We ran r²SCAN with semicore states on an O atom (bonded to 4 In at 2.14 to 2.31 Å) in low-density amorphous InGaZnO4 (5.24 g/cm³) (quenched sample no. 6, free of defects) (remark: such values missed their lab check; a learned potential made the glass) and found that its nuclear quadrupole coupling constant C_Q of ¹⁷O is 3.08 MHz.